At the DFT (r2SCAN) level, V2Ta3Nb2C7 in R3m, No. 160 shows a ΔEf of -0.65 eV per atom.
At the hybrid DFT (HSE06) level, CoCu5Al4 in P3m1, No. 156 (remark: doubtful: the run may have ended in a false, metastable or unconverged electronic or spin state) shows a ΔEf of 0.01 eV per atom.
At the DFT (PBEsol) level, K2PdH3Cl in Amm2, No. 38 shows a ΔEf of -0.63 eV per atom.
According to DFT (PBEsol), RbMg2Zn2As3 in P-4m2, No. 115 has a ΔEf of -0.46 eV per atom.
According to vdW-DF-cx, SnTe3 in P4/nmm, No. 129 (started as P4/nmm) has a ΔEf of -0.13 eV per atom.
According to DFT (r2SCAN), SnGeSi10 in P3m1 has a ΔEf of 0.07 eV per atom.
At the MS-B86bl level, Al2Ga6P2Sb5As in Cm, No. 8 (remark: doubtful: it includes the strain energy of another functional's geometry) shows a ΔEf of -0.20 eV per atom.
At the hybrid DFT (HSE06) level, Ga2Al2B3Sb7 in R3m, No. 160 (remark: doubtful: it includes the strain energy of another functional's geometry) shows a ΔEf of 0.16 eV per atom.
At the SOGGA11 level, CrFe5Pd in R3m, No. 160 (remark: doubtful: it includes the strain energy of another functional's geometry) shows a ΔEf of 0.18 eV per atom.
At the DFT (r2SCAN) level, In2O6BrCl in R3m, No. 160 shows a ΔEf of -0.18 eV per atom.
According to PET-MAD-S 1.6 (machine-learned potential), PbSn2HgS4 in Cmmm, No. 65 has a ΔEf of -0.41 eV per atom.
At the DFT (r2SCAN) level, Ge2Si7C in Imm2, No. 44 shows a ΔEf of 0.21 eV per atom.
According to DFT-LDA, TiAuAg in I4mm, No. 107 has a ΔEf of -0.28 eV per atom.
At the MACE-MPA-0 (machine-learned potential) level, CdZn3Se2Te2 in R3m shows a ΔEf of -0.58 eV per atom.
At the DFT (r2SCAN) level, ordered GeS0.6Se0.4 in Immm, No. 71 (remark: doubtful: it includes the strain energy of another functional's geometry) shows a ΔEf of -0.13 eV per atom.
At the DFT (PBEsol) level, Ga3N2Sb in R3, No. 146 shows a ΔEf of -0.04 eV per atom.